[BiF5]²⁻ anion in water, distorted square-pyramidal geometry, singlet state
functional: ωB97M-V/SMD//B3LYP-D4 with no outer waters
lowest Wiberg bond order from Bi to F: 0.35
highest Wiberg bond order from Bi to F: 0.47